Sr4ZnIn [P4/mmm], (110) surface, 5.6 Å film / SevenNet-0 (machine-learned potential) / surface energy 0.24 J/m^2
Sc2Zn2O5 [P-3m1], (10-10) surface, 11.0 Å film / DFT (PBEsol) / surface energy 1.18 J/m^2